Simulation summary

At the the study of adsorption in HSE06+D4 (starting from r2SCAN's structures) level, the (100) surface of SrRh2Al3 (space group Cmcm) shows an adsorption energy of H by HSE06+D4 of -0.44 eV, an adsorption energy of S by HSE06+D4 of -2.85 eV and an adsorption energy of H less that of S by HSE06+D4 of 2.41 eV.

According to the study of adsorption in HSE06+D4 (starting from r2SCAN+rVV10's structures), the (100) surface of sulvanite-type copper tantalum selenide (space group P-43m) has an adsorption energy of H by HSE06+D4 of 0.90 eV.